1. S1 Se1 W1, freestanding sheet, bilayer, 0° twist, S at the hollow site: PBE (remark: doubtful) EA 3.2 eV